| compound | method | remark | segregation energy relative to the same defect in bulk TiN (negative = favourable) [eV] |
|---|---|---|---|
| diffusion of the pair of substitutional Si and a vacancy on Ti sites along the Σ5 (210)[001] symmetric tilt grain boundary in rock-salt TiN | RPBE | not checked against measurements; not relaxed in its magnetic state | -1.10 |